First-principles data

Formula & Space group & Functional & Pressure derivative of the average refractive index (dn/dP) [10⁻³ per GPa] & Maximum stress-optic constant C [per TPa] & max. AOFM for longitudinal acoustic waves [10⁻¹⁵ s³/kg] \\
\hline
K$_{2}$CuNbS$_{4}$ & #5 & DFT (r2SCAN) & 54.09 & 38.5 & 80.28 \\